First-principles data

LiBSe2 in I-42d, tetragonal | RS-DDH | calculated direct gap Eg,dir: 3.074 eV
Hg2Zn3STe4 in R3m, on the lattice of Cd2Zn3STe4 | HSE06 hybrid DFT | calculated direct gap Eg,dir: 0.469 eV
Mg5Se2Te3 in R3m | mTASK | calculated direct gap Eg,dir: 4.589 eV
CdHfF6 in Fm-3m, cubic, P = 16 GPa | HISS | calculated direct gap Eg,dir: 9.828 eV
Cu2CdSnS2Te2 in Fmm2, orthorhombic | HSE12s | calculated direct gap Eg,dir: 0.625 eV
MgHgZnSe3 in Cm, monoclinic | HISS | calculated direct gap Eg,dir: 2.114 eV | hole eff. mass (directional harmonic avg.): 0.357 m0
Sr2NH in R3m, on the lattice of Ba2NH | DFT (PBEsol) | calculated direct gap Eg,dir: 1.930 eV
Cd3HgZn3Se7 in R3m, rhombohedral, same cell size and shape as Cd3HgZn3S7 | HSE06 hybrid DFT | calculated direct gap Eg,dir: 1.321 eV